Calculated properties

Within DFT-PBEsol, ordered In$_{0.25}$Al$_{0.75}$Sb (Pmm2, No. 25) (under uniaxial strain of -1.6% in the [100] direction) (remark: doubtful) is found to have a mean electronic relative permittivity of 12.97 and a long-wavelength refractive index (mean over directions) of 3.602.